Simulation summary

compound, space group, method, energy above hull [meV/atom], density [g/cm³], formation energy with spin-orbit coupling [eV/atom]
cubic RbAt, #225, r2SCAN+rVV10, 0.0, 4.71, -1.401